Simulation summary

Task: estimate the HISS result for triclinic C8H6N2O2Se4 [P-1] (1.5 GPa) (remark: doubtful).
Answer: conduction-band effective mass 0.62 m0

Task: estimate the PET-OMat-S+D3(BJ) (machine-learned potential) result for monoclinic Zn6S5Te [C2].
Answer: lowest zone-centre optic mode frequency (negative when imaginary) 67.76 1/cm